DFT results

CaAg2 (Imma) was studied in r2SCAN, where its resistivity ρ at 300 K equals 7.7 μΩ·cm.

Within r2SCAN, Ca4Ga2Al (R-3m) is found to have a resistivity ρ at 300 K of 42.0 μΩ·cm.